{"compound": "HgZn2STeSe", "space_group": "Cm", "method": "optPBE-vdW", "remark": "doubtful: it includes the strain energy of another functional's geometry", "enthalpy of mixing ΔH_mix from the P3m1 end members HgZn₂SSe₂ and HgZn₂STe₂ [meV per atom]": 3.945}